Within r2SCAN on r2SCAN+rVV10 geometries, a free-standing (-111) film of 6 cation layers cut from monoclinic (P21/c) ZrO2 (bare, doped with 1 N for O and 1 F for O per 44 Å² cell, dopants in the second cation layer) (remark: the same calculation in r2SCAN+rVV10 missed its lab check) is found to have a segregation energy relative to the middle of the film (negative if favorable) of -0.100 eV per N. a freestanding (0001)-oriented film of wurtzite ZnO (P63mc, 7 cation layers thick) (2×2 cell, with 2 × (OH⁻ added on the positive face and H⁺ added on the negative face), doped with 2 N for O and 1 O vacancy per 36 Å² cell, dopants in the outermost cation layer at the polarization's negative face) was studied in r2SCAN on r2SCAN+rVV10 geometries (remark: the same calculation in r2SCAN+rVV10 missed its lab check; unsure, as the film's gap is nearly or fully closed in r2SCAN+rVV10 with the dopants in the middle), where its segregation energy relative to the middle of the film (negative if favorable) equals -1.328 eV per N. a substrate-free Hf0.5Zr0.5O2 film with a thickness of 6 cation layers, cut parallel to the (010) plane of the polar Pca21 crystal (polar axis c, Hf and Zr in alternate planes, 2×1 cell, bare, doped with 2 N for O and 1 O vacancy per 53 Å² cell, dopants in the outermost cation layer) was studied in LDA on r2SCAN+rVV10 geometries (remark: the same calculation in r2SCAN+rVV10 missed its lab check; the doped film is only metastable with the dopants in the middle; includes a rearrangement of a face with the dopants in the middle), where its segregation energy relative to the middle of the film (negative if favorable) equals -0.150 eV per N.